DFT results

[the RPA on formation and cohesion (on PBEsol's orbitals)] LaBi2 (C2/m, #12): RPA formation energy = -0.82 eV/atom